Simulation summary

Crystal  Space group  Case  Method  Surface energy γ [J/m²]
CuAl3  #166  (010) slab, d_slab = 4.2 Å  PBEsol  1.24
HfVO4  P21  (001) surface, 5.0 Å film  PBEsol  2.39